DFT results

compound & space group & system & functional & strain energy [meV/atom] & mean biaxial stress (tension positive) [GPa] \\
\hline
trigonal Se & - & +4.5% biaxial strain in the (0001) plane, other dimensions held & r²SCAN+rVV10 & 7.685 & 1.003 \\
B₂PSb & R3m & +1.5% biaxial strain in the (11-20) plane & PBEsol+D3 & 6.710 & 4.618 \\
TaWMo₄ & Cmmm & -1% biaxial strain in the (010) plane & EAM (force field) & 4.588 & -4.603 \\
YScAl₂N₄ & C2/m & +4.5% biaxial strain in the (001) plane, other dimensions held & GGA-PBEsol & 59.39 & 18.11 \\